RPBE run on diffusion of Si along the (20-21)[1-210] symmetric tilt GB in hcp Ru (remark: the same calculation in r2SCAN missed its lab check) finished: substitutional silicon energy relative to the most stable silicon state there = 0.00 eV, energy of the Si–vacancy pair on the Ru lattice sites above the Si ground-state configuration there = 1.55 eV
RPBE run on diffusion of Si along the Mo(110)–β-Si3N4(0001) coincidence boundary, matched at 15:2 surface cells, rotated by 19.5°, Si3N4 strained by 3.6% and 1.5% (remark: the same calculation in r2SCAN missed its lab check; an idealized interface) finished: substitutional silicon energy relative to the most stable silicon state there = 0.00 eV, energy of the Si–vacancy pair on the Mo lattice sites above the Si ground-state configuration there = 0.64 eV, energy of the Si interstitial/interstitialcy relative to the lowest-energy Si configuration there = 0.82 eV